DFT results

TiMoN2 (P-3m1); PBE (remark: doubtful); density of states within about 0.2 eV of the Fermi level 0.285 states/eV per atom
NaPdSi2 (Cmcm); optB88-vdW; density of states within about 0.2 eV of the Fermi level 0.442 states/eV per atom